## corundum-type In2O3 in R-3c, (01-12) surface
r2SCAN results
adsorption energy of NH3 on a metal or metalloid ion: -1.26 eV

## La5Sn2Ge in Pbam
r2SCAN+rVV10 results
remark: the magnetic order is undecided
net moment: 0.3 μB/atom

## rhodium niobium oxide (RhNbO4) in No. 109
HSE06 results
calculated least direct gap: 2.52 eV
calculated band gap with spin-orbit coupling: 2.51 eV

## Ca8Ge7SbO24 in P-1
r2SCANh results
volume: 11 Å³/atom

## spinel MgIn2S4
r2SCAN results
energy of the cheapest swap of two unlike atoms: 0.22 eV

## Bi2O2Se in I4/mmm
QSGW with the vertex results
band gap by QSGW with the vertex: 1.22 eV
least direct gap by QSGW with the vertex: 2.22 eV

## chromium aluminum silicide (Cr4Al13Si4) in No. 216, compare: mixture
RPBE results
volume in RPBE: 15.74 Å³ per atom
formation energy in RPBE: -0.166 eV per atom
largest moment on an atom in RPBE: 0.38 μB

## zinc blende Ge0.5Si0.5
r2SCAN results
energy of formation: 0.0 eV/atom

## tantalum gallium boride (Ta4GaB) in No. 125
r2SCAN results
volume: 15 Å³/atom

## Rb2TiTe3O12 in No. 166
r2SCAN results
shear modulus: 90 GPa
Young's modulus: 219 GPa

## MgAl2O4 spinel in Fd-3m
HSE06 results
calculated band gap: 7.3 eV

## cadmium gallium selenide (Cd2Ga2Se5) in No. 4
r2SCAN+rVV10 results
bulk modulus: 40 GPa

## cerium iron oxide (Ce2FeO5) in No. 62
r2SCAN results
volume: 14 Å³/atom

## Sr4SiAs4 in No. 218
HSE06 results
calculated least direct gap: 1.73 eV

## cesium iodide (CsI5) in No. 63
r2SCAN+rVV10 results
net moment: 0.0 μB/atom

## DyNiSn intermetallic in No. 62, (101) facet, no spin
r2SCAN results
surface energy: 1.1 J/m2